We ran rev-vdW-DF2//r²SCAN+rVV10 on the reaction Ru(C5H5)(CO)2* + H2 → RuH(CO)2* + CpH on β-Si3N4(0001) with 6.0 OH and 6.0 NH per nm², carrying the product of O-H* + RuCpEt(CO)2 → O-Ru(C5H5)(CO)2* + C2H6 (supercell area of 1.50 nm²) (remark: not checked against measurements; a lower path may exist; the slab has a lower form) and found that its reaction barrier from the adsorbed state is 2.01 eV and its transition-state energy relative to the separated reactants is 1.93 eV.

We ran rev-vdW-DF2//r²SCAN+rVV10 on the reaction [C2H5S]* + Ru(EtCp)2 → EtCp* + [C2H5S]Ru(EtCp) (Ru(EtCp)2 = bis(ethylcyclopentadienyl)ruthenium) at a full inhibitor layer of diethyl disulfide (bound by Et2S2 → 2 C2H5S*; 2.8 per nm²) on clean (100)-oriented TiN surface (supercell area of 1.78 nm²) (remark: not checked against measurements; from a constrained structure, not a true saddle; its electronic state is in doubt) and found that its reaction barrier from the adsorbed state is 5.37 eV.

When the reaction O-H* + Mo(NtBu)2(NMe2)2 → O-Mo(NtBu)(NHtBu)(NMe2)2* (Mo(NtBu)2(NMe2)2 = bis(tert-butylimido)bis(dimethylamido)molybdenum) on amorphous HfO2 surface with an OH density of 6.7 nm⁻² (supercell area of 2.39 nm²) is calculated with optB88-vdW//r²SCAN+rVV10 (remark: r2SCAN+rVV10 missed its lab check on barriers; one patch of a glass that a learned potential made), the reaction barrier from the adsorbed state is 0.36 eV and the transition-state energy relative to the separated reactants is -1.32 eV.

We ran r²SCAN+rVV10 on the reaction C6H6O3P* + H* → PhPO3H2 at a full inhibitor layer of phenylphosphonic acid (bound by PhPO3H2 + OH* → PC6H6O3* + H2O; 3.4 per nm²) on amorphous SiO2 surface with an OH density of 4.1 nm⁻² (supercell area of 1.45 nm²) (remark: this method missed its lab check on layers' densities and losses; one patch of a glass that a learned potential made; the saddle may be that of another motion; the slab has a lower form) and found that its energy barrier is 2.52 eV.